DFT results

Task: estimate the DFT (PBEsol) result for Ge₂BiSbSe₅ [#8] (+1% uniaxial strain along [100]).
Answer: atomic volume 26.0 A^3/atom

Q: What does PET-OMAD-S (machine-learned potential) give for Ir₂Pt [#139]?
A: The atomic volume is 14.4 A^3/atom.

Task: estimate the r2SCAN meta-GGA result for Ni6SiSb [P4/mmm].
Answer: atomic volume 11.5 A^3/atom

Task: estimate the HSE06 hybrid DFT result for Al₄NP₂Sb [#115].
Answer: atomic volume 19.0 A^3/atom